trigonal cesium scandium molybdate (CsScMo$_2$O$_8$) (P$\bar{3}$m1, #164), under uniaxial strain of -1% in the [1$\bar{1}$00] direction
functional: CHGNet 0.3.0 (machine-learned potential)
energy relative to the unstrained cell: 0.295 meV/atom
uniaxial stress, positive in tension: -0.386 GPa

hexagonal zirconium mononitride (ZrN) (P6$_3$/mmc, #194)
functional: LAK
density of states within about 0.2 eV of the Fermi level: 0.270 states/eV per atom